With PBEsol on HSE06 geometries, we obtain for a germanium–oxygen divacancy (Va_Ge–Va_O) in alpha-quartz GeO2 (charge +1, spin 1/2, about C1 symmetry, nucleus: Ge with 4 O at 1.74 to 1.77 Å, 1.77 Å from the atom with the most spin) a ⁷³Ge NQCC (eQV_zz/h) of 12.4 MHz and an integrated spin magnetization in the atom's Voronoi volume of -0.005 electrons.